{"formula": "CaVB₄", "sg": "P6/mmm", "case": "(11-20) surface, thickness t = 9.1 Å", "xc": "r2SCAN+rVV10", "work function [eV]": 3.40}
{"formula": "HfCoGe", "sg": "P-62c", "case": "Mn incorporated on the Co sublattice (next to 6 Ge and 3 Hf), 1 out of 12", "xc": "DFT-r2SCAN", "remark": "doubtful: the cell isn't fully relaxed", "density of states within about 0.4 eV of the Fermi level [states/eV per atom]": 0.307, "spin polarisation near the Fermi level [%]": -4.70, "net spin moment of the cell [μB]": 2.797, "largest spin moment on one atom [μB]": 1.614}
{"formula": "Zr₂TiSn₂Se₁₀", "sg": "P3m1", "xc": "DFT-r2SCAN", "calculated widest gap near the Fermi level [eV]": 0.353, "calculated gap between filled and empty levels [eV]": 0.353}
{"formula": "MgHgZn2Te4", "sg": "R3m", "case": "Al substituting for Zn (site 2 of 2), 1 in 8", "xc": "DFT-r2SCAN", "lattice constant a [Å]": 4.491, "lattice constant c [Å]": 43.93, "mean distance from the doped site to its 4 nearest neighbours [Å]": 2.701, "change in volume per atom [%]": 1.445}
{"formula": "Sc₂ZrS₃", "sg": "P6₃/mmc", "case": "neutral Sc self-interstitial, periodic cell with 36 atoms", "xc": "DFT-PBEsol", "density of states within about 0.4 eV of the Fermi level [states/eV per atom]": 0.497}
{"formula": "stillwellite-type PbBPO₅", "case": "neutral H interstitial, 24-atom cell, chemical potentials of the pure elements", "xc": "DFT-HSE06", "remark": "doubtful: it includes the strain energy of another functional's geometry", "formation energy [eV]": 2.96}
{"formula": "ZrNbSb", "sg": "Pnma", "case": "(100) surface, thickness t = 3.7 Å", "xc": "DFT-PBEsol", "work function [eV]": 3.74}
{"formula": "CuTa2O6", "sg": "P-1", "case": "(100) surface, 3.6 Å film", "xc": "r2SCAN+rVV10", "remark": "not the ground state", "electron affinity [eV]": 5.26}
{"formula": "B3 BeSe", "case": "C incorporated on the Se sublattice, 1 out of 27", "xc": "DFT-PBEsol", "remark": "doubtful", "net spin moment of the cell [μB]": 0.271, "largest spin moment on one atom [μB]": 0.052}
{"formula": "Pb₇SeTe₆", "sg": "P-1", "case": "neutral Se-on-Te antisite defect (site 2 of 3), periodic cell with 28 atoms", "xc": "DFT-r2SCAN", "mean outward shift of the defect site's first shell of neighbours [Å]": -0.102, "largest shift of a host atom [Å]": 0.138}
{"formula": "CsK₂AsO₄", "sg": "I-42m", "case": "(100) surface, thickness t = 15.9 Å", "xc": "DFT (LDA)", "remark": "doubtful: it includes the strain energy of another functional's geometry", "surface energy [J/m2]": 0.41}
{"formula": "BeSiP₂", "sg": "Pmn2₁", "xc": "DFT-r2SCAN", "bulk modulus [GPa]": 96}
{"formula": "Al8NP7", "sg": "P-4m2", "case": "neutral O interstitial, 64-atom cell", "xc": "evGW0@r2SCAN", "calculated widest gap near the Fermi level [eV]": 1.901, "calculated gap between filled and empty levels [eV]": 1.901}
{"formula": "Ag₂Cu₇Al₃", "sg": "Imm2", "case": "(010) surface, thickness t = 11.1 Å", "xc": "DFT-HSE06", "remark": "doubtful", "density of states within about 0.2 eV of the Fermi level [states/eV per atom]": 0.229}
{"formula": "Sn2HgBi2", "sg": "P4/mbm", "case": "(100) surface, 4.3 Å film", "xc": "DFT-PBEsol", "calculated band gap [eV]": 0.00}
{"formula": "MoCoGa", "sg": "F-43m", "case": "(110) surface, thickness t = 11.8 Å", "xc": "DFT-r2SCAN", "mean distance to the nearest neighbour [Å]": 2.360, "distance between the film's outermost nuclei [Å]": 9.981, "shortest distance between two atoms [Å]": 2.315}